According to LAK on r2SCAN geometries, an H atom (neighbours Ga at 1.52 Å (which has 3 O); nearest O at 2.46 and 2.69 Å) at an O vacancy holding two H (charge 0; as two H on metals; the missing O was bonded to 2 In and 1 Ga; nearest metals Ga at 1.8 Å, In at 2.3 Å, Zn at 2.8 Å, In at 2.9 Å and Zn at 3.5 Å) in melt-quenched amorphous InGaZnO4 (quench rate 270 K/ps) (remark: such values missed their lab check, which had only other elements; a learned potential made the glass; includes a lasting rearrangement of the glass) has a C_Q(²H) of 0.090 MHz and an EFG asymmetry parameter η of 0.06.